* tetragonal Co$_5$MnSb (space group P4/mmm): r²SCAN (remark: doubtful: it relaxed to a cell whose proportions differ from the given one's by over 8%) magnetization M 1.70 μ_B/atom
* monoclinic FeO$_6$RuSr$_2$ (space group C2/m), -0.5% [100] uniaxial strain: HSE magnetization M 0.80 μ_B/atom
* cubic Ni$_7$Si (space group Fm$\bar{3}$m): GGA-PBEsol magnetization M 0.31 μ_B/atom
* tetragonal AlCrPt$_2$ (space group P4/mmm), lattice fixed to that of CrPt$_2$Ga: v2-sregTM magnetization M 0.00 μ_B/atom
* hexagonal GeMn$_2$ (space group P6$_3$/mmc), +2.25% biaxial (0001) strain at constant perpendicular cell length: MS2 magnetization M 1.26 μ_B/atom
* tetragonal FeMnPdRh (space group I$\bar{4}$m2), under 6 GPa: r²SCAN (remark: doubtful: it relaxed to a cell whose proportions differ from the given one's by over 8%) magnetization M 0.10 μ_B/atom
* trirutile CoO$_6$Ta$_2$: PBE0 magnetization M 0.33 μ_B/atom
* Ir2CoAl2 (space group I4/mmm): HSE magnetization M 0.71 μ_B/atom
* CuCrO2 (space group P63/mmc): LDA magnetization M 0.75 μ_B/atom
* cubic Ac$_2$FeNaO$_6$ (space group Fm$\bar{3}$m): optB88-vdW (remark: not the ground state) magnetization M 0.30 μ_B/atom
* rhombohedral CoRu$_3$Sc$_2$ (space group R$\bar{3}$m), +2% strain along [0001], no Poisson relaxation: LDA magnetization M 0.00 μ_B/atom
* LuCu6N8 (space group Fm-3m), on the lattice of LuCu6O8: GGA-PBEsol magnetization M 0.17 μ_B/atom
* tetragonal Ge$_2$Mn$_2$Yb (space group I4/mmm): r2SCAN+rVV10 (remark: not the ground state; 4f moments left out) magnetization M 1.52 μ_B/atom
* Li2NiO2 (space group P-3m1), spins up-up-down: GGA-PBEsol magnetization M 0.13 μ_B/atom
* tetragonal ClCuLaO$_7$Sb$_2$ (space group P4/mmm): revTPSS magnetization M 0.09 μ_B/atom
* rhombohedral FeO$_6$Sc$_2$V (space group R3), biaxially strained by -2.4% in the (0001) plane: r²SCAN (remark: doubtful) magnetization M 0.67 μ_B/atom